Simulation summary

According to r2SCAN+rVV10, vacancy-compensated Ca-doped Pca2₁ ZrO<sub>2</sub>, Ca on 3.12% of cation sites and vacancies on 1.56% of O sites ((111) epitaxial film, +2% biaxial strain, alloy modeled by one Zr<sub>31</sub>CaO<sub>63</sub> SQS) (remark: not checked against measurements) has an average clamped static dielectric constant of 28.2, a static dielectric constant normal to the film at fixed strain of 28.1, a mean electronic dielectric constant of 4.97, a κ along the long axis a (static, fixed strain) of 22.5, an ε<sub>b</sub> at fixed strain (static) of 29.5 and an ε<sub>c</sub> at fixed strain (static, polar axis) of 32.5.
At the r2SCAN+rVV10//rev-vdW-DF2 level, gaseous Ga2(dmae)2(Me)4 in the saturated vapor over solid Ga2(dmae)2(Me)4 (molecular crystal, space group Pna21, hypothetical packing copied from the In analogue) (remark: the same calculation in rev-vdW-DF2 missed its lab check on differences between like compounds; melting and decomposition are ignored) shows a gas-phase mole fraction at the 1 Torr saturation temperature of 0.86.